According to detailed balance with unit sticking on RPBE//rev-vdW-DF2, H2O adsorbed on Mo(321) (remark: the same calculation in rev-vdW-DF2 missed its lab check on binding energies) has a log10 of the desorption rate constant in s⁻¹ at 200 °C of 10.8, a log10 of the desorption rate constant in s⁻¹ at 300 °C of 11.5 and a log10 of the desorption rate constant in s⁻¹ at 400 °C of 12.0.
According to r2SCAN, cleavage on the (101) plane of MoSi2 in I4/mmm (C11b structure) (remark: this method missed its lab check; leaves out plastic flow and lattice trapping) has a lowest mode-I Griffith critical stress intensity KG among all crack-front directions of 1.44 MPa m^0.5 and a highest mode-I Griffith critical stress intensity KG among all crack-front directions of 1.45 MPa m^0.5.
According to B2GP-PLYP-D3(BJ)//ωB97X-D3(BJ), gaseous MnF4 (name: manganese tetrafluoride) (remark: not checked against measurements) has an EA (vertical) of 3.86 eV and an AEA of 5.16 eV.
According to LAK, an oxygen vacancy in an W(110)/m-HfO2(010)/W(110) electrode stack (3-fold Hf-coordinated site in m-HfO2, 8.8 Å from the electrode's outermost plane at interface 2, 9.4×10¹³ cm⁻²) (remark: one site in one model; another charge is nearly as low) has a defect charge state q at the Fermi level of the electrode of 0.00 e and a Bader electrons gained by the electrode from the defect of 0.00.
At the HSE06 on r2SCAN geometries level, an O atom (bonded to 2 In, 1 Ga and 1 Zn; 3.34 Å from the defect) at an O vacancy (charge +2; the missing O was bonded to 1 In, 1 Ga and 1 Zn; nearest metals Ga at 2.3 Å, Zn at 2.4 Å, In at 2.5 Å, Ga at 2.7 Å and Zn at 3.2 Å) in amorphous In-Ga-Zn oxide (In:Ga:Zn = 1:3:6) (remark: such values missed their lab check; a learned potential made the glass) shows a C_Q(¹⁷O) of 5.00 MHz.
According to r2SCAN+rVV10, an isolated Pd adatom on clean Ta-terminated θ-TaN(0001) (no reaction with the surface) (remark: this method missed its lab check; the program warned about an electronic state; the slab's magnetism may be an artefact) has a binding energy relative to the free atom (positive = bound) of 5.38 eV.
At the r2SCAN level, an SnS-type monolayer of SnSe (at +2% strain along the zigzag axis with the other axis held, relaxed from a polar start) (remark: not checked against measurements) shows a σ_armchair (2D, tension positive) of 0.33 N/m and an in-plane 2D stress along zigzag (negative if compressive) of 0.72 N/m.
At the r2SCAN+rVV10 level, CoCp(CO)2 adsorbed on Si(100)-(2×1), with one Cl on each dimer atom (molecular adsorbate, areal density 0.85 nm⁻²) shows a smallest interatomic distance between non-bonded adsorbate Co and surface Cl atoms of 3.71 Å and a largest Co-C bond length change upon adsorption of 0.013 Å.
At the harmonic transition-state theory on rev-vdW-DF2 level, the P2(a) → 2 P(a) step on a NbSi2(10-12) slab with Si termination (remark: this method missed its lab check on barriers; the surface itself rearranges) shows a log10 k_fwd (s⁻¹) at 200 °C of 5.1, a log10 k_fwd (s⁻¹) at 300 °C of 6.4 and a log10 k_fwd (s⁻¹) at 400 °C of 7.4.
According to r2SCAN, an isolated [2-1-10] wire in vacuum, 0.44 nm in diameter, of Ru in P63/mmc, No. 194 (periodic cell of 3 atoms, current parallel to the wire, at 300 K) (remark: not checked against measurements; magnetic here, unlike the bulk, perhaps spuriously) has a ballistic conductance at -0.2 eV relative to the Fermi level of 3.36 G₀, a ballistic conductance at -0.1 eV relative to the Fermi level of 3.42 G₀, a ballistic conductance at +0.1 eV relative to the Fermi level of 4.23 G₀ and a ballistic conductance at +0.2 eV relative to the Fermi level of 4.51 G₀.
At the PBE0-D3(BJ)/SMD//B3LYP-D4 level, the aqueous cleavage of the Si-N bond of Si(NH2)2F-N(SiH3)2 (a cluster model of silicon nitride) by water (3 further explicit waters, in pure water, associative path) (remark: this method missed its lab check; in ωB97M-V/SMD it lies below a neighboring minimum, so is no barrier from that side) shows a free energy of the Si–O bond-forming transition state TS1 relative to the isolated reactants at 25 °C of 44.4 kJ/mol, a free energy ΔG at 25 °C of transition state 5 (transfer of hydrogen) relative to the free reactants of 19.5 kJ/mol and a Gibbs energy of the seventh transition state relative to the separated reactants (Si-N breaks, 25 °C) of 23.2 kJ/mol.
At the HSE06 level, the point defect Mn_{Ge} in diamond-cubic Ge shows a nearest-neighbour Mn–Ge distance, charge state 0 of 2.47 Å, a displacement of Mn from the lattice site in charge state 0 of 0.07 Å, a nearest-neighbour Mn–Ge distance, charge state -1 of 2.45 Å, a displacement of Mn from the lattice site in charge state -1 of 0.09 Å, a nearest-neighbour Mn–Ge distance, charge state -2 of 2.42 Å and a displacement of Mn from the lattice site in charge state -2 of 0.13 Å.
According to PBEsol (partly with r2SCAN force constants) + T-matrix and Boltzmann transport, the point defect Sn_{In} in bixbyite In2O3 in Ia-3, No. 206 (indium site of S6 point symmetry, charge q = +1, scattering from mobile carriers omitted, [defect] = 1 × 10²⁶ m⁻³) (remark: the same calculation in r2SCAN missed its lab check on dopants that give free carriers; the defect's scattering is probably a little low) has a lattice thermal conductivity at room temperature with a boundary scattering length of 20 nm of 3.58 W/(m·K), a lattice thermal conductivity at room temperature with a boundary scattering length of 100 nm of 6.03 W/(m·K) and a lattice thermal conductivity at room temperature with a boundary scattering length of 1000 nm of 10.1 W/(m·K).
At the r2SCAN+rVV10 level, a free-standing (110) film of 7 cation layers cut from polar orthorhombic (Pca21) Hf0.5Zr0.5O2 (polar axis c, Hf and Zr in alternate planes, bare) (remark: the same calculation in HSE06 missed its lab check; the k-mesh can miss a band edge) shows an E_vac − E_VBM(bulk) on the side with the higher vacuum level of 6.29 eV and a bulk-referenced ionization potential on the side with the lower vacuum level of 6.15 eV.
At the r2SCAN-D4/SMD//B3LYP-D4 level, the rupture of the Sn–N linkage of Sn(OH)3-NHSn(OH)3, a molecular model of the oxidised tin nitride surface, by the F⁻ anion in aqueous medium (1 M etchant, 3 more waters treated explicitly, bond from the metal to the incoming group forms first) (remark: this method missed its lab check; the metal has fewer neighbors than in many solids, so may react far more easily than its film; the metal may hold too few waters; ωB97M-V's barriers on metals are below measured ones; forms with a further bridge, which can be much lower, were left out) shows an activation free energy at 25 °C (largest rise from the reactants or any earlier minimum) of 75.9 kJ/mol and a log10 of the pseudo-first-order Eyring rate constant per bond in s⁻¹ at 25 °C and 1 mol/L etchant of -0.5.
According to r2SCAN-D4//ωB97X-D3(BJ), the gas-phase dissociative electron attachment e⁻ + Hf(NEtMe)4 → Hf(NEtMe)3 + NEtMe⁻ (remark: not checked against measurements) has a thermochemical onset at 0 K of 3.31 eV.
At the r2SCAN on r2SCAN+rVV10 geometries level, a surface O atom (bonded to Si, and to W of the adsorbate; 0.5 Å below the adsorbate-free surface's top heavy atom) beside reacted WF6 (split into F5W (on O) and F (on Si)) on amorphous SiO2 with 4.1 OH groups/nm² (surface coverage 0.69 nm⁻²) (remark: one small patch, and a learned potential made the glass; the surface is metastable, as it has a lower form; other products may be lower) shows a ground-state QTAIM charge of O of -1.28 e and a final-state Bader charge of O, including the core-hole charge of -0.78 e.
According to B3LYP-D4/C-PCM, the first transition state in the aqueous cleavage of the Ge-Cl bond of Ge(OH)3-Cl by H2O2 (keeping its O-O bond) (3 further explicit waters, etchant at 1 mol/L, associative path; at this point: Ge-O forms and H transfer) has an interatomic distance r(Ge-Cl) for the bond to the departing group of 2.273 Å, a magnitude of the imaginary wavenumber of 356 cm^-1, an incipient Ge–O bond length of 2.034 Å and a ∠(forming bond, bond to LG) of 176 °.
According to ωB97M(2) with measured sublimation enthalpies and rev-vdW-DF2's formation energy of the solid, the reaction Ni(iPr-amd)2(g) + 2 SiH4(g) → NiSi2(s) + 2 CH3CH(CH3)NC(CH3)NC(CH3)CH3(g) + 5 H2(g) (iPr-amd: N,N'-diisopropylacetamidinate) (remark: the same calculation in ωB97M-V missed its lab check) has a change in enthalpy on reaction, ΔH, at 298 K of -0.52 eV.
At the PBEsol on r2SCAN+rVV10 geometries level, perovskite SrTiO3 with 1 Y for Ti and 1 Nb for Ti in 4 formula units (lowest arrangement found, stress-free, space group P1, pseudocubic axes a ≤ b ≤ c) (remark: not checked against measurements) shows a mean Sr Born charge Z* parallel to a of 2.51 e, an average Born dynamical charge of Sr along b of 2.53 e, a mean Z*cc(Sr) of 2.58 e, a mean Ti Born charge Z* parallel to a of 5.84 e, an average Born dynamical charge of Ti along b of 5.83 e and a mean Z*cc(Ti) of 5.71 e.
According to LAK on r2SCAN geometries, an O atom (bonded to 1 In and 2 Ga; 3.57 Å from the defect) at interstitial H (charge +1; as a hydroxyl; nearest metals Zn at 2.4 Å, In at 2.5 Å, In at 2.8 Å, Ga at 2.9 Å and Zn at 2.9 Å) in amorphous oxide with a metal composition of In:Ga:Zn = 1:3:2 (remark: such values missed their lab check; a learned potential made the glass; the sign means little, as η is near 1) has a C_Q(¹⁷O) of -3.78 MHz.
According to LC-ωPBE-D3(BJ)/SMD//B3LYP-D4 with no outer waters, the aqueous conversion of [Au(C2O4)(H2O)2]⁺ (square planar, singlet, ligand bound by 2 carboxyl O) to [Au(C2HO4)(OH)(H2O)2]⁺ (square planar, singlet, ligand bound by 1 carboxyl O, protonated at carboxyl O) (balanced by liquid water; ligand, in any protonation state: oxalate) (remark: not checked against measurements) has a standard Gibbs energy difference (products − reactants) at 25 °C of 17.0 kJ/mol.
According to DD-PBE0 on HSE06 geometries, the (H_{i} + H_{i}) complex in monoclinic HfO2 in P21/c, No. 14 (charge +1, spin 1/2, about C1 symmetry, nucleus: Hf with 7 O at 2.05 to 2.26 Å, 5.64 Å from the atom with the most spin) (remark: this charge is never the stable one) has a Voronoi atomic spin population ρ of 0.009 electrons.
At the TASK on r2SCAN+rVV10 geometries level, a tetragonal BaTiO3(001) thin film (space group P4mm) with platinum (001) top and bottom electrodes shorted together (13 cation planes thick, ending in TiO2, fcc Pt strained to fit the film, abrupt single-domain model) (remark: not checked against measurements; carriers spilled into the film in r2SCAN+rVV10, so barriers and fields reflect a pinned band edge, not the interface) shows an out-of-plane electric field in the film (negative when opposite to the polarization) of -2.7 MV/cm.
According to harmonic transition-state theory on rev-vdW-DF2, breakdown of CNH already adsorbed on iridium (111) into NH* and adsorbed C (remark: this method missed its lab check on barriers) has a log10 k_fwd (s⁻¹) at 200 °C of -7.5, a log10 k_fwd (s⁻¹) at 300 °C of -4.2, a log10 k_fwd (s⁻¹) at 400 °C of -2.0 and a log₁₀(k_−1/s⁻¹), reverse step, per site with θ = 1 for each reacting adsorbate, T = 300 °C of -4.7.
At the r2SCAN+rVV10 level, cerium-doped tetragonal HfO2 (P42/nmc) at 6.25% cation substitution, dopants stacked in consecutive adjacent cation planes normal to the polar structure's b axis (fully relaxed Hf30Ce2O64 supercell) (remark: not checked against measurements) shows a VRH bulk modulus of 204 GPa and an isotropic aggregate shear modulus, (GV + GR)/2 of 69 GPa.
At the rev-vdW-DF2 level, one P solute atom at a substitutional site 2.0 Å under the FM Ni(111) surface shows a height h of P above the top atoms of the bare surface of -1.98 Å, an off-center displacement of P of 0.01 Å, a shortest P–Ni distance of 2.40 Å, an AIM atomic charge q_P of -0.19 e, a change in the slab's magnetic moment of -2.6 μB and a maximal displacement magnitude among host atoms of 0.04 Å.
According to PBEsol, rutile TiO2 with 3 Ga substituting for Ti and 1 Ga interstitial per 16 formula units (configuration: lowest energy found, geometry: stress-free, space group: P1, axes: ideal rutile with a ≤ b, single domain, 0 K, fixed strain) (remark: the same calculation in r2SCAN+rVV10 missed its lab check; the rutile cell can't hold a distortion that may lower it; undoped rutile TiO2 comes out much too soft) has an average static dielectric constant of 48.5, a static κ along the a axis of 49.6, a static relative permittivity along the b axis of 40.6 and a static permittivity εc of 55.2.
According to B3LYP-D4/C-PCM with 12 explicit outer waters, the aqueous [Sn(SO4)(OH)2(H2O)3] complex (octahedral, singlet, ligand bound by 1 sulfuryl O; ligand, in any protonation state: sulfate) has a mean bond length from Sn to the ligand's sulfuryl O of 2.082 Å, a d_avg(Sn–OH) of 2.021 Å, a mean Sn–O(H2O) bond length of 2.140 Å, a nHB donated to outer-shell waters of 4 and a number of hydrogen bonds accepted from outer-sphere water molecules of 6.
According to r2SCAN-D4/SMD//B3LYP-D4, In–Sb bond oxidation in InCl2(H2O)-SbH2 (InSb cluster model) by aqueous H2O2 (3 additional explicit water molecules, 1 M etchant, stepwise oxidation) (remark: this method missed its lab check; in ωB97M-V/SMD it lies below a neighboring minimum, so is no barrier from that side; the vibrations don't confirm a saddle; includes the metal's uptake of water; the metal may hold too few waters) has a free energy of the third transition state (In-Sb bond breaking) with respect to the isolated reactants at 25 °C of -247.3 kJ/mol.
At the HSE06 on r2SCAN geometries level, an O atom (bonded to 3 In and 1 Zn; to 3 In without the defect; 3.63 Å from the defect) at an O vacancy holding one H (charge +1; as H on metal; the missing O was bonded to 2 In, 1 Ga and 1 Zn; nearest metals Ga at 2.0 Å, In at 2.3 Å, In at 2.5 Å, Zn at 2.5 Å and In at 3.4 Å) in amorphous In-Ga-Zn oxide (In:Ga:Zn = 5:1:3) (remark: such values missed their lab check; a learned potential made the glass; the sign means little, as η is near 1) shows a C_Q(¹⁷O) of -2.48 MHz.
According to B2GP-PLYP-D3(BJ)//ωB97X-D3(BJ), bond scission in a free Zn(SiCl3)Cl molecule to form ZnCl and SiCl3 (remark: not checked against measurements) has a bond dissociation energy D_0 of 3.03 eV.